Simulation summary

monoclinic Sc$_{6}$SiSe$_{3}$S$_{2}$(010) in C2/m, No. 12, 5.6-Å-thick slab; PBEsol; work function Φ 3.02 eV
tetragonal CaSc$_{4}$Ga$_{5}$(110) in P4/mmm, No. 123, 4.8-Å-thick slab; PBEsol; work function Φ 3.51 eV
orthorhombic NiSn$_{2}$(100) in Pnma, No. 62, 10.1-Å-thick slab; LDA; work function Φ 4.54 eV
tetragonal Y$_{2}$ZrSb$_{3}$(100) in I4/mmm, No. 139, 8.5-Å-thick slab; HSE06; work function Φ 3.84 eV
tetragonal CaRhBi$_{2}$(100) in P4/nmm, No. 129, 9.0-Å-thick slab; LDA; work function Φ 4.01 eV
hexagonal DyCd$_{2}$(11-20) in P6/mmm, No. 191, 4.9-Å-thick slab; BEEF-vdW; work function Φ 3.73 eV
CrMnSb2O8 in Cmmm, (100) surface, 9.6 Å film; HSE12s (remark: not the ground state); work function Φ 5.97 eV
TaNi3 in P63/mmc, (0001) surface, 8.5 Å film; HSE06; work function Φ 4.80 eV
Mg$_{3}$YCu$_{3}$, (0001)-oriented film, thickness t ≈ 9 Å (ordered-cell indices); PBEsol; work function Φ 3.70 eV
trigonal Ti$_{6}$Ta$_{2}$Mo(11-20) in P-3, No. 147, 15.7-Å-thick slab; r2SCAN-L; work function Φ 3.50 eV
cubic MnRh$_{2}$Ga(110) in Fm-3m, No. 225, 6.3-Å-thick slab; HSE06; work function Φ 4.61 eV
cubic LiTaIrAl(110) in F-43m, No. 216, 15.1-Å-thick slab; vdW-DF-C09; work function Φ 3.45 eV
PdNiIn3 in P-3m1, (10-10) surface, 15.4 Å film; PBEsol; work function Φ 4.47 eV
ordered W$_{0.5}$Mo$_{0.5}$Ge$_{2}$, (110)-oriented film, ~9 Å thick, outermost Mo replaced by Ta; HSE06; work function Φ 4.15 eV
PtTe5 in Cmmm, (100) surface, 6.2 Å film; PBEsol; work function Φ 4.82 eV
tetragonal Ca$_{5}$Zn$_{4}$Ge(110) in P4/mmm, No. 123, 7.6-Å-thick slab; HSEsol; work function Φ 3.18 eV
hexagonal ZrCu$_{2}$Sn(10-10) in P6$_{3}$/mmc, No. 194, 11.1-Å-thick slab; PBEsol; work function Φ 3.66 eV
monoclinic Y$_{2}$FeC$_{2}$(001) in C2/m, No. 12, 11.3-Å-thick slab; PBEsol; work function Φ 2.47 eV
MoVS$_{4}$, neutral antisite vanadium on the molybdenum sublattice in a sheet, 36-atom supercell; r2SCAN; work function Φ 6.15 eV
hexagonal MgRuAs(10-10) in P-62m, No. 189, 5.8-Å-thick slab; r2SCAN+SOC; work function Φ 4.17 eV
rhombohedral BaSrRhGe(11-20) in R3m, No. 160, 4.3-Å-thick slab; HSEsol+SOC; work function Φ 2.56 eV
VSiTe in P4/nmm, sheet, 2 layers; WC; work function Φ 4.51 eV
monoclinic Pt$_{5}$Cu(110) in C2/m, No. 12, 10.7-Å-thick slab; r2SCAN+SOC; work function Φ 5.19 eV
HfZrTaS$_{6}$, substitutional phosphorus impurity at the sulfur site ($\mathrm{P_{S}}$) (next to 1 Hf and 2 Zr) in a sheet, site fraction 1/18; r2SCAN; work function Φ 5.32 eV